First-principles data

Formula & Space group & System & Functional & Remark & Result \\
\hline
Cl adatom on a freestanding SnO monolayer & - & - & DFT-HSE06 & not checked against measurements & binding energy of the free neutral atom to the sheet (positive if bound) 1.84 eV \\
4H-CSi & P6$_3$mc, #186 & pair made of a Mg atom occupying a Si lattice site and a Mg atom occupying a Si lattice site, h and k Si sites, moment 2 μB for q = 0 and 3 μB for q = -1, metastable structure for q = -1 & DFT-HSE06 & the spin is unsure; may be a broken-symmetry spin state; such values missed their lab check & relaxation energy in charge state 0, from the equilibrium geometry of charge state -1 0.29 eV; electron–phonon coupling strength (Huang–Rhys factor) in charge state 0, from the geometry of charge state -1 4.1; effective vibrational quantum ħΩ at charge 0 along the generalized coordinate Q between charge states 0 and -1 59 meV; relaxation energy in charge state -1, from the equilibrium geometry of charge state 0 0.31 eV; electron–phonon coupling strength (Huang–Rhys factor) in charge state -1, from the geometry of charge state 0 4.2; effective vibrational quantum ħΩ at charge -1 along the generalized coordinate Q between charge states 0 and -1 63 meV \\
Sb adatom on Ru(10$\bar{1}$0) & - & - & RPBE & not checked against measurements; the program warned about an electronic state; the slab's magnetism may be an artefact & atomic adsorption energy with respect to the isolated atom (negative means binding) -4.458 eV \\
Si(001)-(2×1):H & - & reaction CH3(g) + H* → CH4(g) (abstraction by a radical) at a surface Ge atom next to Si, in-plane supercell area of 2.36 nm² & r2SCAN+rVV10 & this method missed its lab check on barriers & intrinsic activation energy (adsorbed state to transition state) 0.03 eV; transition-state energy relative to the separated reactants -0.08 eV; backward activation energy from the adsorbed product complex 1.51 eV; overall barrier height including desorption, max(E$_j$ − E$_i$) over all states i and later states j 0.13 eV \\
InP & F$\bar{4}$3m, #216 & ordered As-for-P substitution (1 per 8 P sites), In$_8$P$_7$As (F$\bar{4}$3m), uncharged cell, stretched in the [111] direction with all other strains free to relax & HSE06 on r2SCAN geometries & on a coarse k-mesh that may miss the band edges & HOMO–LUMO gap at the maximum r2SCAN stress (zero if the dopant introduces carriers) 0.09 eV \\
MgO & - & Mn atom occupying a Mg lattice site, total magnetization (μB): 4 for q = +1, 5 for q = 0 & HISS & such values missed their lab check & luminescence band width at 0 K for capture of an electron by the defect with charge +1 0.91 eV; PL band width W(0 K) for hole capture by the 0 state 0.77 eV \\
rock-salt GaN co-doped with 4.17 at.% Be and 4.17 at.% Zr (cation basis) & - & zero pressure, one Ga$_{44}$Be$_2$Zr$_2$N$_{48}$ SQS & DFT (LDA) & not checked against measurements & a-axis length 4.203 Å \\
1.4×10²¹ cm⁻³ Se-doped GaAlAs$_2$ (P-4m2 host, As-site dopant fraction 6.25%) & - & ordered alloy, periodically repeated neutral dopants, lattice constants fixed at the undoped r2SCAN values, no SOC & TASK on r2SCAN geometries & the same calculation in HSE06 missed its lab check & rigid-band conductivity effective mass of the pure host at the same free-electron density 0.382 m₀; unscreened Drude plasma frequency of the pure host with equivalent rigid-band electron doping 2.22 eV \\
polar Pca2_1 ZrO$_2$(001) slab between the (110) faces of two molybdenum electrodes shorted together & - & 8 cation planes thick, bcc Mo strained to fit the film, abrupt single-domain model, polarization counted from cubic fluorite, with 1/2 H added for each outermost cation at its top interface & PBEsol with a finer k-mesh on r2SCAN+rVV10 geometries & not checked against measurements & energy asymmetry between the polar states, E(P$_{up}$) − E(P$_{down}$) -0.14 J/m^2 \\
GaN & - & Na atom occupying a Ga lattice site, q = +1, S = 3/2, n$_{def}$ = 1×10²⁰ cm⁻³, without phonon–carrier scattering, orientational average & HSE06 (partly with r2SCAN force constants) + T-matrix and Boltzmann transport & the same calculation in r2SCAN missed its lab check on dopants that give free carriers; the defect's scattering is probably a little low; leaves out scattering by the defect's spin or reorientation; the change in the bonds probably reaches beyond the atoms calculated; from a small supercell, whose images affect the defect strongly & drop in κ$_{lat}$ at T = 300 K 65 %; additional thermal resistivity at 300 K 7.6 m K/kW \\
gas-phase protolysis RuCp2 + PH3 → Ru(PH2)Cp + CpH & - & - & ωB97M-V//ωB97X-D3(BJ) & this method missed its lab check on activation energies; the saddle lies below the separated products & enthalpy of activation at 298 K (singlet pathway, from separated reactants) 206.8 kJ mol⁻¹ \\
•Si≡C_3 centre near the polar-face 4H-SiC/SiO$_2$ interface & - & 0.8 Å into the 4H-SiC from interface 1, the Si face, (0001), of 4H-SiC against SiO2, total charge 0, reaction: Si• + H2S → Si-SH + H & r2SCAN+rVV10 & one path at one site in one model; more than one step, with one saddle converged; not checked against measurements & saddle-point energy relative to the neutral dangling bond and H$_2$S at infinite separation 1.82 eV \\
bare AlN(10-10) & - & O atom (in C4H10AlO; bonded to C and Al, and to Al of the surface) of reacted AlMe2(OiPr) (split into C4H10AlO (on Al and N) and CH3 (on Al)), coverage 0.59 per nm² & r2SCAN+rVV10 & other products may be lower & bond distance R(O–C) 1.47 Å; bond distance R(O–Al) 1.88 Å; length of the O-Al bond to the substrate 1.89 Å; height above the topmost non-hydrogen atom of the adsorbate-free surface 1.6 Å \\
diamond (C) & - & substitutional O, neutral defect with 2 unpaired electrons & PBEsol (partly with r2SCAN force constants) + T-matrix & not checked against measurements; leaves out scattering by the defect's spin or reorientation; from a small supercell, whose images affect the defect strongly & minimum resonant phonon-scattering frequency, sharp or broad, from the phase shifts δ(ω) 12 THz \\
adsorbate-free Ir(111) & - & band of the antisymmetric C-H stretch of CH3 bonded to Ir (2 modes per cell) at the reacting site after the step Pt(MeCp)Me3 → Pt(MeCp)Me2* + Me*, in-plane cell area of 1.0 nm² & DFT-PBEsol & other bonds also changed, which the equation doesn't show; the product may have lower forms & mean bond distance of the stretching bonds 1.103 Å \\
reaction Mo((CH3)3CN)2(N(CH3)2)2(g) + 4 Si2Cl6(g) → MoSi2(s) + 6 SiCl4(g) + 2 CH3C(CH2)CH3(g) + 2 CH3NCH2(g) + 2 H2(g) + N2(g) & - & - & r2SCAN+rVV10//rev-vdW-DF2 & this method missed its lab check, putting depositions too far uphill & ΔE$_{el}$ for the reaction 2.27 eV; reaction free energy ΔG(T = 200 °C, p$_i$ = 1 bar for each gas) -3.75 eV; reaction free energy ΔG(T = 300 °C, p$_i$ = 1 bar for each gas) -4.82 eV; reaction free energy ΔG(T = 400 °C, p$_i$ = 1 bar for each gas) -5.88 eV \\